Calculated properties

compound	space group	theory	result
Mg2CdO2(SO4)	P-1	r2SCAN	nearest neighbours (S–O) 1.47 Å; nearest neighbours (Mg–O) 1.97 Å; nearest neighbours (Cd–O) 2.12 Å
KTl₄Cl₅	#71	r2SCAN+rVV10	nearest neighbours (K–Cl) 3.09 Å; nearest neighbours (Tl–Cl) 3.17 Å
WO(P₂O₇)	#62	r2SCAN	nearest neighbours (P–O) 1.45 Å; nearest neighbours (W–O) 1.68 Å
Hf₂Al	#140	r2SCAN	nearest neighbours (Al–Al) 2.62 Å; nearest neighbours (Hf–Al) 2.90 Å
rhodochrosite (MnCO₃)	#167	r2SCAN+U	nearest neighbours (C–O) 1.29 Å; nearest neighbours (Mn–O) 2.20 Å
DyCrB₄	#55	r2SCAN	nearest neighbours (B–B) 1.72 Å; nearest neighbours (Cr–B) 2.27 Å; nearest neighbours (Dy–B) 2.62 Å
Cu2Au3Al	Cmmm	r2SCAN	nearest neighbours (Au–Al) 2.64 Å; nearest neighbours (Cu–Au) 2.67 Å
InGa5	Immm	r2SCAN	nearest neighbours (Ga–Ga) 2.60 Å; nearest neighbours (In–Ga) 3.11 Å
Y₅Te₅S₂	#12	r2SCAN+rVV10	nearest neighbours (Y–S) 2.68 Å; nearest neighbours (Y–Te) 3.01 Å
La₇Y₂	#162	r2SCAN	nearest neighbours (La–Y) 3.73 Å; nearest neighbours (La–La) 3.74 Å
La₆RuSn₂	#189	r2SCAN	nearest neighbours (La–Ru) 2.98 Å; nearest neighbours (La–Sn) 3.37 Å
BaCuCmTe₃	#63	r2SCAN+rVV10	nearest neighbours (Cu–Te) 2.64 Å; nearest neighbours (Cm–Te) 3.06 Å; nearest neighbours (Ba–Te) 3.46 Å
CsPaCl6	F-43m	r2SCAN+rVV10	nearest neighbours (Pa–Cl) 2.55 Å; nearest neighbours (Cs–Cl) 3.68 Å
CaMg₃₀NiO₃₂	#123	r2SCAN+U	nearest neighbours (Mg–O) 2.01 Å; nearest neighbours (Ni–O) 2.10 Å; nearest neighbours (Ca–O) 2.22 Å
Rb₂PbPuSe₄	#10	r2SCAN+rVV10	nearest neighbours (Pu–Se) 2.81 Å; nearest neighbours (Pb–Se) 3.05 Å; nearest neighbours (Rb–Se) 3.35 Å
Ag₂(HF)₂(HF₂)F₂	#15	r2SCAN	nearest neighbours (H–F) 1.03 Å; nearest neighbours (Ag–F) 2.20 Å